Simulation summary

LiOs in P-6m2 by r2SCAN → formation energy from the elements 0.17 eV/atom
ordered Hg0.75Zn0.25Br in P-1 by HSE06 → computed smallest direct band-gap energy Eg,dir 2.53 eV